Simulation summary

Q: What does r2SCAN+rVV10 give for a H-phase Ti2AlN (0001)/orthorhombic Si2N2O (110) junction (remark: this method failed a lab check: work of separation)?
A: The W_sep is 2.98 J/m².

Q: What does r2SCAN+rVV10 give for a cubic SrZrO3 (110)/rhombohedral KSmS2 (10-14) junction?
A: The W_sep is 0.87 J/m², the shortest film–substrate distance is 2.26 Å and the interfacial dipole is 0.05 eV.